Simulation summary

At the optB86b-vdW level, Cd2LaInSi (space group #107) shows a DOS within ~0.2 eV of EF of 0.573 states/eV per atom.
According to vdW-DF-C09, HfTi3MoC5 (space group #160) has a DOS within ~0.2 eV of EF of 0.270 states/eV per atom.
At the DFT-PBEsol level, Mg4GaSn5 (space group #123) (+1% uniaxial strain along [110]) shows a DOS within ~0.2 eV of EF of 0.424 states/eV per atom, a strain-induced change in total energy of 0.166 meV/atom and a σ_uniaxial (tensile > 0) of 0.317 GPa.
At the HISS level, ZrIrCo4 (space group #216) (+1.5% uniaxial strain along [001]) shows a DOS within ~0.2 eV of EF of 0.251 states/eV per atom, a DOS spin polarization near EF of -51.25 % and a maximum site-projected spin moment of 2.241 Bohr magnetons.
At the DFT-r2SCAN level, WRu2Pt (space group Amm2) shows a DOS within ~0.2 eV of EF of 0.707 states/eV per atom.
At the HSE12s level, Pt2Al3 (space group #164) (-2% uniaxial strain along [11-20]) shows a DOS within ~0.2 eV of EF of 0.150 states/eV per atom.
According to DFT-PBEsol, NbRu2Ni (space group #123) (-3.6% biaxial strain in the (100) plane) has a DOS within ~0.2 eV of EF of 0.835 states/eV per atom, an average vF of 4.218 10⁵ m/s, a strain-induced change in total energy of 53.28 meV/atom and a mean in-plane stress σ∥ (positive = tensile) of -18.36 GPa.
According to DFT-PBEsol, Ag3Al5 (space group #47) has a DOS within ~0.2 eV of EF of 0.354 states/eV per atom.
According to DFT-PBEsol, Mo4CrMn3 (space group #123) (+1% biaxial strain in the (001) plane) has a DOS within ~0.2 eV of EF of 1.321 states/eV per atom, a maximum site-projected spin moment of 0.000 Bohr magnetons, a strain-induced change in total energy of 3.152 meV/atom and a mean in-plane stress σ∥ (positive = tensile) of 3.724 GPa.
At the mBEEF level, MnCu2TeO6 (space group #146) shows a DOS within ~0.2 eV of EF of 0.504 states/eV per atom, a DOS spin polarization near EF of 98.17 % and a maximum site-projected spin moment of 3.448 Bohr magnetons.
At the DFT-PBEsol level, AlGa3AsSb3 (space group #156) (-1% biaxial strain in the (0001) plane) shows a DOS within ~0.2 eV of EF of 0.033 states/eV per atom, a strain-induced change in total energy of 2.407 meV/atom and a mean in-plane stress σ∥ (positive = tensile) of -1.324 GPa.
According to DFT-r2SCAN, Ba3GaO (space group #221) has a DOS within ~0.2 eV of EF of 0.936 states/eV per atom.
At the DFT-PBEsol level, LaCuGe (space group #187) (+1.5% biaxial strain in the (0001) plane) shows a DOS within ~0.2 eV of EF of 0.637 states/eV per atom, an average vF of 2.830 10⁵ m/s, a strain-induced change in total energy of 5.091 meV/atom and a mean in-plane stress σ∥ (positive = tensile) of 2.620 GPa.
According to DFT-PBEsol, CuFe3PtNi (space group #25) (at 2.5 GPa) has a DOS within ~0.2 eV of EF of 0.679 states/eV per atom, a DOS spin polarization near EF of -47.40 % and a maximum site-projected spin moment of 2.681 Bohr magnetons.
According to optB88-vdW, YSc2Au3 (space group #123) has a DOS within ~0.2 eV of EF of 0.732 states/eV per atom.
According to vdW-DF-C09, BaAl4 (space group #139) (+1.5% biaxial strain in the (001) plane) has a DOS within ~0.2 eV of EF of 0.302 states/eV per atom, a strain-induced change in total energy of 3.101 meV/atom and a mean in-plane stress σ∥ (positive = tensile) of 1.305 GPa.